* NiTa2O6 (space group P42/mnm): r²SCAN+rVV10 shear modulus 94 GPa, Young's modulus of elasticity 247 GPa
* HfNi2 (space group I4/mmm): r2SCAN shear modulus 32 GPa, Young's modulus of elasticity 92 GPa
* Ti2Rh5Sn (space group Pbam): r²SCAN+rVV10 bulk modulus B0 224 GPa
* BaOsGa3(110) slab (space group Pm-3m): PBEsol surface formation energy 1.27 J m-2
* Eu2Zn2P3 (space group C2/m): r²SCAN+rVV10 D_calc 6.14 g/cc, ΔE vs. competing phases -7 meV/atom, cohesive energy (E_coh) 3.70 eV/atom, Fermi-level density of states 0.14 per eV per atom
* Mg3Ni2Si2 (space group Pbcm): r2SCAN formation energy per atom -0.39 eV/atom
* Ca5ZnO6 (space group C2/m): r²SCAN+rVV10 bulk modulus B0 127 GPa
* BaZrTeO6 (space group P-31c): r2SCAN lowest E_f (antisite pair) 0.38 eV
* Zr3O(11-23) slab (space group R-3c): r²SCAN+rVV10 work function 3.78 eV
* Zr3Al4C6 (space group R-3m), neutral aluminum-site vacancy: r2SCAN net moment change per monovacancy (ΔM_vac) 0.00 μB
* CoSbTe (space group P2/m): r²SCAN+rVV10 net magnetization 0.07 μ_B/atom
* Pr3Cu4Sn4(011) slab (space group Immm): r2SCAN (remark: on (011), next to Pr and Sn) r2SCAN H2* dissociation barrier 0.61 eV, r2SCAN H2(g) dissociative chemisorption barrier 0.428 eV, r2SCAN dissociative adsorption energy of H2 (adjacent fragments) 0.14 eV, r2SCAN TS energy for H2 dissociation relative to the gas-phase molecule and clean surface 0.43 eV
* spinel MnRh2O4: r²SCAN+U D_calc 6.70 g/cc, ΔE vs. competing phases -15 meV/atom
* La3BiSe6 (space group Pnnm): r²SCAN+rVV10 net magnetization 0.00 μ_B/atom
* CdGa4Sb4Se (space group Cm): r²SCAN+rVV10 net magnetization 0.00 μ_B/atom
* Nb8Ga (space group Fmmm): r2SCAN shear modulus 48 GPa, Young's modulus of elasticity 132 GPa
* β-Ga2O3 (space group C2/m): HSE06 with spin-orbit coupling where it matters, over all directions effective mass of electrons 0.28 mₑ; vs experiment: electron mass 0.28 m_e (β)
* LaPd3Se4 (space group Pm-3n): RPBE OH adsorption energy (RPBE) -0.33 eV, OOH adsorption energy (RPBE) 2.96 eV, difference in adsorption energies ΔΔE_ads(OH − OOH) at the RPBE level -3.298 eV
* Ca4ZnSe5 (space group R3m): r²SCAN+rVV10 atomic volume 32.1 Å³/atom
* RbCuZrTe3 (space group P21/m): the study of doping limits (r²SCAN+rVV10, against HSE06's band edges) n-type doping limit (E_CBM − EF) -0.35 eV
* Mg2HgZn2Se5 (space group I-4m2): r²SCAN+rVV10 bulk modulus B0 57 GPa
* TbGa3(BO3)4 (space group R32): derived from a search for surface states (r²SCAN) (remark: 4f levels left out) semilocal Eg(surface)/Eg(bulk) 72 %
* VSiO3 (space group C2/c): r²SCAN+U net magnetization 0.00 μ_B/atom
* LaSnBi (space group P4/nmm), (001) surface: r²SCAN+rVV10 surface formation energy 0.58 J m-2